Relaxed structures from a DFT study of Sn at the coincidence interface of Ir(111) with O-terminated α-quartz SiO2(0001)

They can include metastable forms and reference structures, such as a clean host or a free molecule. Learned potentials proposed many of the starting structures, and made any amorphous part.

A periodic cell (Ir77O48Si20Sn), relaxed in r2SCAN with the first 25 atoms held:
146
Lattice="9.5154 2.3545 0 -6.7967 7.0634 0 0.8996 0.0481 23.8872" pbc="T T T"
Ir -0.681 1.996 0.01
Ir 1.991 2.03 0.013
Ir 4.711 2.02 0.024
Ir 7.373 2.006 0.012
Ir -2.09 4.313 0.049
Ir -0.788 6.667 0.036
Ir 4.712 6.738 0.035
Ir 0.621 4.396 0.058
Si 3.661 5.939 20.969
Si 1.976 1.242 21.064
Si 6.921 3.018 21.11
Si -1.114 5.531 21.125
O 3.867 4.544 21.793
O -5.101 6.904 21.824
O 6.925 4.425 21.892
O 2.847 6.952 21.947
O -1.066 4.178 21.991
O 1.692 2.418 22.22
O -1.355 6.789 22.16
O 6.952 1.861 22.285
Ir 4.201 4.455 23.779
Ir -5.232 6.776 23.821
Ir 6.935 4.45 23.862
Ir -2.529 6.747 23.866
Ir 2.864 6.812 23.873
Ir 3.331 1.252 2.135
Ir 4.68 3.611 2.113
Ir 7.418 3.605 2.119
Ir -4.822 5.967 2.135
Ir 0.621 5.968 2.126
Ir 3.321 5.956 2.149
Ir 1.985 8.314 2.116
Ir 0.621 1.231 2.19
Ir -0.742 3.587 2.199
Ir 1.999 3.605 2.181
Ir -2.114 5.927 2.204
Ir 6.035 5.937 2.171
Ir -0.746 8.303 2.223
Ir -2.116 2.802 4.364
Ir 0.615 2.799 4.39
Ir 3.325 2.794 4.367
Ir 6.04 2.798 4.382
Ir 8.766 2.801 4.361
Ir 4.677 5.146 4.377
Ir -3.475 5.169 4.381
Ir -0.755 5.157 4.375
Ir 1.963 5.154 4.388
Ir -4.836 7.506 4.369
Ir -2.111 7.513 4.402
Ir 0.607 7.516 4.38
Ir 3.328 7.497 4.401
Ir -0.762 2.015 6.613
Ir 1.962 2.017 6.617
Ir 4.674 2.025 6.611
Ir 7.393 2.016 6.604
Ir -2.124 4.361 6.603
Ir 0.602 4.373 6.596
Ir 3.324 4.369 6.601
Ir 6.029 4.373 6.582
Ir -6.2 6.728 6.586
Ir -3.474 6.724 6.623
Ir -0.758 6.73 6.591
Ir 1.956 6.717 6.603
Ir 4.676 6.729 6.593
Ir 0.579 1.242 8.787
Ir -0.794 3.577 8.789
Ir 4.664 3.571 8.808
Ir 7.38 3.589 8.798
Ir -4.855 5.939 8.777
Ir -2.14 5.928 8.845
Ir 0.581 5.937 8.82
Ir 3.272 5.92 8.819
Ir 6.041 5.944 8.803
Ir -0.783 8.258 8.847
Ir 1.921 8.272 8.802
Ir 3.299 1.219 8.891
Ir 1.943 3.576 8.87
Ir 8.741 2.764 10.93
Ir 6.06 2.873 10.943
Ir -0.813 5.141 10.944
Ir 4.651 5.144 10.918
Ir 3.324 7.476 10.918
Ir 1.872 0.461 10.976
Ir 0.539 2.795 10.958
Ir 3.342 2.815 11.036
Ir 1.935 5.143 11.005
Ir -3.5 5.176 10.984
Ir 0.582 7.505 11.034
Ir -2.116 7.525 11.056
Sn -2.174 2.821 11.84
O 0.398 0.141 12.639
O -4.252 5.26 12.817
O -0.294 2.655 12.93
O 3.448 2.857 12.992
O 1.905 5.129 12.952
O 0.709 7.482 13.002
O -2.092 7.626 13.014
O 6.591 5.42 13.656
Si 0.028 1.291 13.774
Si 0.978 6.119 13.845
Si 4.446 1.923 13.875
Si 5.71 6.693 14.091
O 5.794 2.75 14.249
O -0.399 5.374 14.281
O 1.336 1.61 14.601
O 8.339 3.135 14.699
O 4.364 6.174 14.78
O -2.927 5.261 15.079
O 1.781 6.461 15.208
O 3.803 1.512 15.31
Si 6.892 2.972 15.419
Si -1.389 5.24 15.555
Si 2.298 1.285 15.834
Si 3.199 6.049 15.861
O -1.145 3.848 16.349
O -4.772 6.846 16.317
O 6.88 1.689 16.395
O 6.623 4.247 16.389
O 3.14 4.535 16.416
O -1.172 6.447 16.581
O 1.929 2.282 17.042
O 3.477 7.043 17.09
Si -2.09 2.955 17.313
Si -0.533 7.662 17.402
Si 3.993 8.485 17.548
Si 2.467 3.687 17.616
O 9.535 2.316 18.004
O 6.339 6.19 18.13
O 1.22 4.514 18.236
O 5.061 1.186 18.318
O 0.686 7.119 18.319
O -1.142 2.259 18.409
O 3.58 3.353 18.733
O -4.494 6 18.784
Si 9.163 3.413 19.112
Si 1.238 5.855 19.149
Si 4.417 2.166 19.426
Si -3.561 4.815 19.362
O 2.777 5.982 19.619
O 0.972 1.597 19.855
O -2.225 5.484 19.968
O 8.225 2.732 20.227
O 5.624 2.861 20.211
O 3.479 1.365 20.479
O 0.335 5.714 20.467
O 5.155 6.42 20.544

A periodic cell (Ir77O48Si20Sn), relaxed in r2SCAN with the first 25 atoms held:
146
Lattice="9.5154 2.3545 0 -6.7967 7.0634 0 0.8996 0.0481 23.8872" pbc="T T T"
Ir -0.681 1.996 0.01
Ir 1.991 2.03 0.013
Ir 4.711 2.02 0.024
Ir 7.373 2.006 0.012
Ir -2.09 4.313 0.049
Ir -0.788 6.667 0.036
Ir 4.712 6.738 0.035
Ir 0.621 4.396 0.058
Si 3.661 5.939 20.969
Si 1.976 1.242 21.064
Si 6.921 3.018 21.11
Si -1.114 5.531 21.125
O 3.867 4.544 21.793
O -5.101 6.904 21.824
O 6.925 4.425 21.892
O 2.847 6.952 21.947
O -1.066 4.178 21.991
O 1.692 2.418 22.22
O -1.355 6.789 22.16
O 6.952 1.861 22.285
Ir 4.201 4.455 23.779
Ir -5.232 6.776 23.821
Ir 6.935 4.45 23.862
Ir -2.529 6.747 23.866
Ir 2.864 6.812 23.873
Ir 3.341 1.262 2.138
Ir 4.692 3.618 2.124
Ir 7.43 3.618 2.114
Ir -4.808 5.974 2.136
Ir 0.631 5.979 2.125
Ir 1.993 8.329 2.114
Ir 0.633 1.242 2.19
Ir -0.729 3.596 2.198
Ir 2.01 3.619 2.18
Ir -2.105 5.942 2.209
Ir 6.047 5.947 2.175
Ir 3.335 5.972 2.16
Ir -0.733 8.315 2.225
Ir 1.984 0.463 4.368
Ir -2.095 2.82 4.359
Ir 0.636 2.823 4.401
Ir 3.349 2.822 4.367
Ir 6.069 2.82 4.389
Ir 8.787 2.827 4.367
Ir -3.443 5.184 4.396
Ir -0.727 5.173 4.373
Ir 1.994 5.184 4.378
Ir 4.693 5.169 4.4
Ir -2.082 7.538 4.404
Ir 0.635 7.532 4.373
Ir 3.346 7.533 4.407
Ir -0.725 2.05 6.624
Ir 1.989 2.053 6.609
Ir 4.704 2.051 6.617
Ir 7.429 2.058 6.612
Ir -2.085 4.399 6.602
Ir 0.634 4.406 6.604
Ir 3.355 4.405 6.62
Ir 6.072 4.407 6.588
Ir -6.168 6.754 6.591
Ir -3.445 6.763 6.609
Ir -0.713 6.771 6.596
Ir 1.987 6.752 6.614
Ir 4.711 6.756 6.606
Ir 0.63 1.291 8.822
Ir 3.349 1.295 8.836
Ir -0.712 3.618 8.84
Ir 1.987 3.618 8.839
Ir 4.706 3.626 8.811
Ir 7.467 3.643 8.832
Ir -4.814 5.992 8.752
Ir -2.087 5.999 8.811
Ir 0.649 5.964 8.837
Ir 6.076 5.998 8.773
Ir -0.713 8.315 8.849
Ir 3.355 5.959 8.87
Ir 2 8.315 8.865
Ir 1.991 0.538 10.94
Ir 6.093 2.859 10.932
Ir -3.451 5.29 10.933
Ir 3.402 2.843 11.022
Ir 8.782 2.848 10.985
Ir -2.146 2.904 11.012
Ir -0.756 5.217 10.952
Ir 2.008 5.204 11.016
Ir 4.772 5.191 10.978
Ir 0.641 7.533 11.028
Ir -2.064 7.571 11.042
Ir 3.421 7.58 10.983
Sn 0.597 2.918 11.719
O 4.865 7.705 12.681
O 6.02 5.335 12.763
O 8.96 2.571 12.889
O 3.549 2.931 12.992
O 2.008 5.187 12.983
O 0.659 7.465 12.978
O -2.038 7.666 13.01
O 0.023 2.71 13.617
Si 5.535 6.604 13.722
Si 4.52 1.968 13.867
Si 1.055 6.165 13.861
Si -0.112 1.179 14.108
O 5.869 2.769 14.318
O -0.253 5.354 14.348
O -2.81 5.002 14.527
O 1.358 0.723 14.602
O 4.44 6.035 14.733
O 1.897 6.62 15.162
O 3.805 1.553 15.258
O 8.326 3.27 15.266
Si -1.448 5.141 15.405
Si 6.792 2.948 15.643
Si 2.349 1.145 15.796
Si 3.27 6.103 15.839
O -1.344 3.796 16.296
O -1.402 6.376 16.448
O 6.708 1.606 16.511
O 3.084 4.637 16.466
O 6.373 4.211 16.582
O 1.765 2.375 16.672
O -4.337 6.91 16.73
O 3.647 7.142 16.994
Si 7.303 5.295 17.36
Si -0.625 7.439 17.386
Si 2.446 3.582 17.505
Si 4.089 8.524 17.657
O 9.58 2.356 17.961
O 0.685 6.8 18.1
O 6.286 6.233 18.195
O -1.183 2.263 18.401
O 1.263 4.271 18.368
O 3.626 3.047 18.467
O -1.664 7.951 18.511
O -4.648 5.935 19.042
Si 9.156 3.426 19.092
Si 1.255 5.698 19.128
Si 4.46 2.044 19.41
Si -3.59 4.802 19.467
O 2.796 5.925 19.598
O 0.973 1.593 19.844
O -2.242 5.487 19.997
O 8.221 2.731 20.208
O 5.624 2.855 20.174
O 0.329 5.717 20.44
O 3.484 1.377 20.517
O 5.194 6.359 20.653

A periodic cell (Ir77O48Si20Sn), relaxed in r2SCAN with the first 25 atoms held:
146
Lattice="9.5154 2.3545 0 -6.7967 7.0634 0 0.8996 0.0481 23.8872" pbc="T T T"
Ir -0.681 1.996 0.01
Ir 1.991 2.03 0.013
Ir 4.711 2.02 0.024
Ir 7.373 2.006 0.012
Ir -2.09 4.313 0.049
Ir -0.788 6.667 0.036
Ir 4.712 6.738 0.035
Ir 0.621 4.396 0.058
Si 3.661 5.939 20.969
Si 1.976 1.242 21.064
Si 6.921 3.018 21.11
Si -1.114 5.531 21.125
O 3.867 4.544 21.793
O -5.101 6.904 21.824
O 6.925 4.425 21.892
O 2.847 6.952 21.947
O -1.066 4.178 21.991
O 1.692 2.418 22.22
O -1.355 6.789 22.16
O 6.952 1.861 22.285
Ir 4.201 4.455 23.779
Ir -5.232 6.776 23.821
Ir 6.935 4.45 23.862
Ir -2.529 6.747 23.866
Ir 2.864 6.812 23.873
Ir 3.341 1.247 2.136
Ir 4.689 3.608 2.114
Ir 7.425 3.602 2.12
Ir -4.814 5.965 2.135
Ir 0.622 5.961 2.13
Ir 3.331 5.952 2.147
Ir 1.992 8.313 2.117
Ir 0.63 1.228 2.192
Ir -0.731 3.586 2.199
Ir 2.008 3.599 2.179
Ir -2.104 5.929 2.211
Ir 6.043 5.936 2.175
Ir -0.736 8.297 2.231
Ir -2.099 2.792 4.36
Ir 0.634 2.795 4.395
Ir 3.344 2.791 4.365
Ir 6.062 2.792 4.388
Ir 8.782 2.796 4.363
Ir -0.747 5.141 4.394
Ir 4.697 5.141 4.392
Ir -3.459 5.161 4.388
Ir 1.991 5.151 4.372
Ir -4.82 7.498 4.373
Ir -2.09 7.515 4.42
Ir 0.636 7.493 4.383
Ir 3.344 7.493 4.39
Ir -0.736 2.007 6.615
Ir 1.994 2.007 6.616
Ir 4.697 2.007 6.608
Ir 7.418 2.014 6.607
Ir -2.094 4.353 6.607
Ir 0.631 4.366 6.604
Ir 3.352 4.363 6.607
Ir 6.048 4.363 6.594
Ir -6.167 6.71 6.595
Ir -3.45 6.705 6.625
Ir -0.732 6.724 6.603
Ir 1.976 6.708 6.603
Ir 4.706 6.711 6.613
Ir 0.637 1.226 8.773
Ir -0.727 3.587 8.773
Ir 4.689 3.573 8.82
Ir 7.413 3.575 8.806
Ir -4.809 5.901 8.8
Ir -2.099 5.934 8.846
Ir 0.629 5.926 8.828
Ir -0.746 8.25 8.845
Ir 1.959 8.256 8.79
Ir 3.337 1.213 8.882
Ir 2.001 3.585 8.882
Ir 3.352 5.903 8.852
Ir 6.066 5.908 8.86
Ir 8.776 2.728 10.913
Ir 6.122 2.781 10.945
Ir -0.768 5.131 10.948
Ir 3.356 7.472 10.934
Ir 1.914 0.459 10.97
Ir -2.017 2.759 10.978
Ir 0.592 2.821 10.983
Ir 3.333 2.785 11.027
Ir 1.953 5.139 11.046
Ir -3.474 5.192 10.992
Ir -2.081 7.521 11.034
Ir 0.622 7.488 11.046
Sn 4.789 5.066 11.669
O 9.852 2.505 12.654
O -0.565 2.632 12.756
O -4.047 5.503 12.867
O 3.409 2.829 13
O 1.826 5.092 13.011
O 0.683 7.46 13.026
O -2.085 7.599 12.989
O 5.751 5.3 13.433
Si -0.141 1.345 13.7
Si 4.383 1.864 13.867
Si 0.859 6.078 13.864
Si 5.478 6.763 14.07
O -0.547 5.326 14.214
O 5.693 2.695 14.319
O 1.134 1.755 14.566
O 8.215 3.153 14.655
O 4.005 6.629 14.703
O 3.65 1.407 15.23
O -2.99 4.932 15.163
O 1.528 6.37 15.315
Si 6.818 2.949 15.445
Si -1.442 5.149 15.555
Si 2.132 1.31 15.747
Si 3.028 6.137 15.869
O -4.959 6.864 16.219
O 6.837 1.67 16.422
O -1.086 3.807 16.395
O 6.6 4.25 16.397
O 3.17 4.593 16.355
O -1.272 6.424 16.516
O 1.912 2.317 16.981
O 3.336 7.066 17.143
Si -2.101 2.948 17.33
Si -0.592 7.603 17.378
Si 2.502 3.703 17.548
Si 3.923 8.508 17.522
O 9.494 2.351 18.019
O 6.333 6.219 18.109
O 1.258 4.506 18.202
O 5.022 1.128 18.315
O 0.625 7.055 18.291
O -1.204 2.262 18.474
O 3.622 3.343 18.653
O -4.493 6.025 18.702
Si 9.147 3.431 19.145
Si 1.233 5.828 19.135
Si -3.574 4.848 19.334
Si 4.42 2.159 19.4
O 2.762 5.973 19.628
O 0.973 1.61 19.856
O -2.244 5.502 19.976
O 5.646 2.845 20.175
O 8.251 2.723 20.273
O 3.474 1.395 20.473
O 0.331 5.677 20.453
O 5.135 6.45 20.513

A periodic cell (Ir77O48Si20Sn), relaxed in r2SCAN with the first 25 atoms held:
146
Lattice="9.5154 2.3545 0 -6.7967 7.0634 0 0.8996 0.0481 23.8872" pbc="T T T"
Ir -0.681 1.996 0.01
Ir 1.991 2.03 0.013
Ir 4.711 2.02 0.024
Ir 7.373 2.006 0.012
Ir -2.09 4.313 0.049
Ir -0.788 6.667 0.036
Ir 4.712 6.738 0.035
Ir 0.621 4.396 0.058
Si 3.661 5.939 20.969
Si 1.976 1.242 21.064
Si 6.921 3.018 21.11
Si -1.114 5.531 21.125
O 3.867 4.544 21.793
O -5.101 6.904 21.824
O 6.925 4.425 21.892
O 2.847 6.952 21.947
O -1.066 4.178 21.991
O 1.692 2.418 22.22
O -1.355 6.789 22.16
O 6.952 1.861 22.285
Ir 4.201 4.455 23.779
Ir -5.232 6.776 23.821
Ir 6.935 4.45 23.862
Ir -2.529 6.747 23.866
Ir 2.864 6.812 23.873
Ir 3.334 1.255 2.138
Ir 4.687 3.611 2.117
Ir 7.424 3.604 2.118
Ir -4.823 5.968 2.138
Ir 0.623 5.97 2.129
Ir 1.99 8.325 2.12
Ir 0.631 1.23 2.199
Ir -0.735 3.588 2.203
Ir 2.004 3.609 2.183
Ir -2.108 5.929 2.214
Ir 6.04 5.939 2.175
Ir 3.329 5.96 2.152
Ir -0.74 8.303 2.229
Ir -2.109 2.807 4.366
Ir 0.625 2.81 4.394
Ir 3.337 2.804 4.375
Ir 6.05 2.804 4.388
Ir 8.775 2.814 4.375
Ir -3.461 5.168 4.388
Ir -0.745 5.157 4.39
Ir 1.976 5.158 4.388
Ir 4.688 5.152 4.387
Ir -4.817 7.503 4.384
Ir -2.094 7.517 4.412
Ir 0.62 7.515 4.382
Ir 3.334 7.498 4.415
Ir -0.752 2.009 6.601
Ir 1.974 2.03 6.616
Ir 4.688 2.027 6.618
Ir 7.401 2.026 6.623
Ir -2.105 4.372 6.64
Ir 0.615 4.383 6.62
Ir 3.338 4.379 6.618
Ir 6.043 4.379 6.596
Ir -6.188 6.732 6.598
Ir -3.473 6.738 6.609
Ir -0.741 6.742 6.625
Ir 1.981 6.732 6.601
Ir 4.702 6.729 6.621
Ir 0.609 1.253 8.773
Ir -0.754 3.586 8.796
Ir 4.672 3.576 8.824
Ir 7.415 3.591 8.812
Ir 0.62 5.942 8.831
Ir 6.091 5.947 8.846
Ir -4.831 5.954 8.769
Ir 1.961 8.267 8.827
Ir 3.319 1.233 8.88
Ir 1.947 3.595 8.893
Ir -2.107 5.945 8.858
Ir 3.333 5.913 8.869
Ir -0.755 8.257 8.879
Ir 6.076 2.805 10.947
Ir 8.764 2.78 10.927
Ir 3.342 7.51 10.949
Ir 1.904 0.504 10.969
Ir 0.545 2.832 10.996
Ir 3.318 2.817 11.036
Ir 4.749 5.142 10.992
Ir -3.563 5.23 10.972
Ir 2.039 5.152 11.038
Ir -2.122 7.59 11.06
Ir 0.639 7.55 11.06
Sn -0.817 5.206 11.276
Ir -2.155 2.806 11.352
O 0.351 0.239 12.665
O -0.589 2.675 12.848
O 4.88 7.635 12.752
O 5.909 5.225 12.851
O 3.346 2.841 12.992
O 2.072 5.23 12.995
O -2.125 7.622 13.038
O 0.756 7.542 13.05
Si -0.161 1.354 13.749
Si 5.5 6.541 13.792
Si 4.332 1.909 13.873
Si 1.097 6.185 13.862
O -0.271 5.345 14.205
O 5.64 2.76 14.311
O 1.083 1.784 14.648
O -2.789 4.879 14.569
O 8.185 3.117 14.662
O 4.415 5.98 14.813
O 3.613 1.466 15.256
O 1.847 6.51 15.252
Si 6.781 2.908 15.438
Si -1.397 5.13 15.359
Si 2.108 1.272 15.774
Si 3.225 5.951 15.888
O -4.956 6.787 16.151
O -1.167 3.801 16.259
O 6.781 1.601 16.376
O 6.574 4.207 16.391
O 3.022 4.443 16.414
O -1.371 6.393 16.369
O 1.862 2.162 17.091
O 3.586 6.918 17.115
Si -2.071 2.903 17.271
Si -0.634 7.5 17.307
Si 4.003 8.418 17.491
Si 2.436 3.564 17.641
O 6.411 6.146 18.133
O 0.612 6.872 18.131
O 2.742 9.239 18.052
O -1.076 2.172 18.295
O -1.744 8.086 18.333
O 1.216 4.343 18.356
O -4.38 6.01 18.639
O 3.639 3.248 18.659
Si 9.186 3.354 19.09
Si 1.221 5.763 19.137
Si -3.534 4.809 19.318
Si 4.446 2.074 19.408
O 2.752 5.954 19.619
O 0.988 1.559 19.831
O -2.217 5.472 19.963
O 8.228 2.749 20.226
O 5.649 2.799 20.177
O 3.484 1.344 20.487
O 0.326 5.754 20.463
O 5.126 6.449 20.482

A periodic cell (Ir77O48Si20Sn), relaxed in r2SCAN with the first 25 atoms held:
146
Lattice="9.5154 2.3545 0 -6.7967 7.0634 0 0.8996 0.0481 23.8872" pbc="T T T"
Ir -0.681 1.996 0.01
Ir 1.991 2.03 0.013
Ir 4.711 2.02 0.024
Ir 7.373 2.006 0.012
Ir -2.09 4.313 0.049
Ir -0.788 6.667 0.036
Ir 4.712 6.738 0.035
Ir 0.621 4.396 0.058
Si 3.661 5.939 20.969
Si 1.976 1.242 21.064
Si 6.921 3.018 21.11
Si -1.114 5.531 21.125
O 3.867 4.544 21.793
O -5.101 6.904 21.824
O 6.925 4.425 21.892
O 2.847 6.952 21.947
O -1.066 4.178 21.991
O 1.692 2.418 22.22
O -1.355 6.789 22.16
O 6.952 1.861 22.285
Ir 4.201 4.455 23.779
Ir -5.232 6.776 23.821
Ir 6.935 4.45 23.862
Ir -2.529 6.747 23.866
Ir 2.864 6.812 23.873
Ir 3.338 1.264 2.137
Ir 4.691 3.61 2.118
Ir 7.423 3.608 2.117
Ir -4.816 5.972 2.14
Ir 0.626 5.972 2.126
Ir 1.99 8.319 2.119
Ir 0.628 1.235 2.191
Ir -0.735 3.591 2.201
Ir 2.006 3.608 2.182
Ir -2.105 5.936 2.208
Ir 6.042 5.943 2.172
Ir 3.329 5.961 2.153
Ir -0.744 8.305 2.234
Ir -2.104 2.811 4.366
Ir 0.627 2.812 4.398
Ir 3.339 2.816 4.383
Ir 6.062 2.806 4.396
Ir 8.779 2.815 4.362
Ir -3.46 5.173 4.388
Ir -0.742 5.16 4.382
Ir 1.98 5.168 4.381
Ir 4.692 5.159 4.377
Ir -4.824 7.513 4.37
Ir -2.103 7.517 4.42
Ir 0.625 7.517 4.377
Ir 3.341 7.508 4.407
Ir -0.747 2.032 6.615
Ir 1.981 2.026 6.613
Ir 4.692 2.03 6.613
Ir 7.399 2.04 6.599
Ir -2.102 4.378 6.629
Ir 0.621 4.388 6.612
Ir 3.343 4.371 6.604
Ir 6.042 4.394 6.588
Ir -6.182 6.733 6.597
Ir -3.446 6.738 6.617
Ir -0.731 6.747 6.613
Ir 1.975 6.728 6.614
Ir 4.696 6.737 6.619
Ir 0.611 1.245 8.772
Ir -0.768 3.591 8.825
Ir 4.678 3.588 8.825
Ir 7.412 3.593 8.803
Ir -4.854 5.949 8.788
Ir -2.112 5.963 8.845
Ir 0.642 5.96 8.843
Ir 6.072 5.953 8.834
Ir 1.961 8.293 8.784
Ir 3.33 1.248 8.867
Ir 1.968 3.596 8.876
Ir 3.336 5.936 8.852
Ir -0.751 8.28 8.859
Ir 1.938 0.532 10.938
Ir 6.087 2.808 10.944
Ir 8.772 2.823 10.896
Ir 0.564 2.85 10.986
Ir 3.349 2.836 11.023
Ir 4.802 5.135 10.988
Ir -3.465 5.234 10.956
Ir -0.764 5.205 10.96
Ir 1.973 5.152 11.026
Ir -2.097 7.543 11.05
Ir 0.591 7.529 11.066
Ir -2.096 2.893 11.262
Sn 3.345 7.512 11.424
O 9.819 2.542 12.706
O -0.575 2.671 12.805
O 5.98 5.24 12.829
O 4.925 7.653 12.886
O 3.323 2.802 12.976
O 1.934 5.13 12.984
O -2.131 7.588 13.022
O 0.697 7.478 13.066
Si -0.197 1.357 13.742
Si 5.524 6.477 13.847
Si 4.303 1.867 13.862
Si 0.995 6.105 13.872
O 5.596 2.735 14.315
O -0.334 5.29 14.305
O 8.13 3.139 14.643
O 1.036 1.788 14.657
O -2.841 4.801 14.726
O 4.379 5.842 14.759
O 3.568 1.415 15.233
O 1.836 6.462 15.211
Si 6.743 2.88 15.434
Si -1.429 5.078 15.462
Si 2.065 1.244 15.767
Si 3.199 5.881 15.851
O -5.023 6.759 16.123
O -1.165 3.748 16.346
O 6.765 1.554 16.35
O 6.535 4.164 16.409
O 2.969 4.385 16.396
O -1.417 6.351 16.458
O 1.845 2.112 17.105
O 3.605 6.851 17.063
Si 7.427 5.18 17.31
Si -0.635 7.479 17.328
Si 4.002 8.351 17.465
Si 2.408 3.523 17.645
O 0.628 6.853 18.128
O 2.748 9.132 18.097
O 6.409 6.048 18.205
O -1.084 2.059 18.288
O 1.205 4.315 18.377
O -1.718 8.093 18.362
O -4.344 5.955 18.576
O 3.627 3.232 18.651
Si 9.195 3.273 19.103
Si 1.225 5.744 19.141
Si -3.523 4.781 19.325
Si 4.449 2.081 19.417
O 2.759 5.941 19.614
O 0.99 1.523 19.823
O -2.212 5.466 19.958
O 5.646 2.827 20.177
O 8.236 2.704 20.255
O 3.488 1.35 20.497
O 0.33 5.754 20.468
O 5.122 6.474 20.508

A periodic cell (Ir77O48Si20Sn), relaxed in r2SCAN with the first 25 atoms held:
146
Lattice="9.5154 2.3545 0 -6.7967 7.0634 0 0.8996 0.0481 23.8872" pbc="T T T"
Ir -0.681 1.996 0.01
Ir 1.991 2.03 0.013
Ir 4.711 2.02 0.024
Ir 7.373 2.006 0.012
Ir -2.09 4.313 0.049
Ir -0.788 6.667 0.036
Ir 4.712 6.738 0.035
Ir 0.621 4.396 0.058
Si 3.661 5.939 20.969
Si 1.976 1.242 21.064
Si 6.921 3.018 21.11
Si -1.114 5.531 21.125
O 3.867 4.544 21.793
O -5.101 6.904 21.824
O 6.925 4.425 21.892
O 2.847 6.952 21.947
O -1.066 4.178 21.991
O 1.692 2.418 22.22
O -1.355 6.789 22.16
O 6.952 1.861 22.285
Ir 4.201 4.455 23.779
Ir -5.232 6.776 23.821
Ir 6.935 4.45 23.862
Ir -2.529 6.747 23.866
Ir 2.864 6.812 23.873
Ir 3.339 1.247 2.136
Ir 4.692 3.603 2.119
Ir 7.426 3.602 2.117
Ir -4.814 5.962 2.138
Ir 0.628 5.964 2.128
Ir 3.329 5.951 2.15
Ir 1.995 8.314 2.117
Ir 0.628 1.225 2.193
Ir -0.732 3.577 2.201
Ir 2.005 3.599 2.181
Ir -2.102 5.924 2.211
Ir 6.046 5.931 2.174
Ir -0.735 8.296 2.227
Ir -2.1 2.801 4.376
Ir 0.64 2.786 4.406
Ir 3.343 2.789 4.371
Ir 6.058 2.793 4.383
Ir 8.776 2.792 4.379
Ir -0.733 5.141 4.377
Ir 1.989 5.146 4.385
Ir 4.695 5.14 4.384
Ir -3.456 5.157 4.386
Ir -4.819 7.492 4.367
Ir -2.089 7.502 4.412
Ir 0.631 7.5 4.379
Ir 3.347 7.487 4.399
Ir -0.736 2 6.609
Ir 1.989 2.007 6.613
Ir 4.704 2.002 6.614
Ir 7.425 2.008 6.605
Ir -2.09 4.341 6.621
Ir 0.63 4.361 6.605
Ir 3.353 4.356 6.616
Ir 6.054 4.351 6.59
Ir -6.166 6.708 6.594
Ir -3.447 6.709 6.618
Ir -0.724 6.719 6.602
Ir 1.985 6.703 6.612
Ir 4.705 6.707 6.615
Ir 0.615 1.224 8.774
Ir -0.752 3.549 8.809
Ir 4.693 3.524 8.838
Ir 7.432 3.56 8.807
Ir -4.804 5.937 8.771
Ir -2.093 5.923 8.813
Ir 0.625 5.915 8.838
Ir 6.101 5.909 8.824
Ir -0.74 8.245 8.827
Ir 1.99 8.242 8.829
Ir 3.347 1.202 8.857
Ir 1.979 3.553 8.886
Ir 3.352 5.875 8.87
Ir 8.765 2.73 10.937
Ir 6.103 2.756 10.941
Ir 1.889 0.472 10.954
Ir 0.576 2.815 10.981
Ir 3.374 2.777 11.045
Ir -0.751 5.143 10.951
Ir 2.007 5.124 11.022
Ir 4.783 5.099 10.979
Ir -3.503 5.215 10.968
Ir 0.659 7.46 11.025
Ir 3.39 7.476 10.958
Ir -2.096 2.842 11.263
Sn -2.087 7.443 11.582
O 0.309 0.229 12.684
O 4.849 7.568 12.726
O -0.577 2.698 12.797
O 5.962 5.215 12.803
O 3.392 2.817 13.012
O 1.994 5.147 12.966
O 0.727 7.483 13.01
O -2.126 7.611 13.549
Si -0.172 1.389 13.735
Si 1.048 6.131 13.841
Si 5.497 6.49 13.779
Si 4.314 2.027 14.085
O -0.288 5.315 14.275
O 5.627 2.914 14.393
O 1.09 1.812 14.614
O -2.828 4.852 14.59
O 8.182 3.188 14.685
O 4.406 5.901 14.786
O 1.859 6.525 15.181
Si -1.441 5.144 15.388
O 3.552 1.799 15.49
Si 6.798 2.954 15.49
Si 2.041 1.395 15.84
Si 3.211 5.974 15.866
O -4.91 6.89 16.19
O -1.198 3.831 16.313
O 6.779 1.594 16.351
O -1.427 6.415 16.396
O 6.595 4.2 16.498
O 2.953 4.511 16.481
O 3.596 6.994 17.042
O 1.652 2.264 17.134
Si -2.082 2.942 17.34
Si -0.65 7.518 17.305
Si 4 8.477 17.485
Si 2.358 3.607 17.684
O 9.519 2.235 18.021
O 0.607 6.904 18.131
O 6.362 6.182 18.152
O -1.741 8.117 18.341
O -1.101 2.243 18.398
O 1.165 4.381 18.439
O 3.58 3.23 18.661
O -4.427 6.036 18.677
Si 9.174 3.379 19.103
Si 1.212 5.819 19.163
Si -3.558 4.843 19.341
Si 4.434 2.092 19.414
O 2.759 5.992 19.611
O 0.985 1.56 19.841
O -2.219 5.486 19.964
O 8.227 2.73 20.228
O 5.636 2.828 20.18
O 3.488 1.346 20.499
O 0.329 5.82 20.496
O 5.129 6.467 20.515
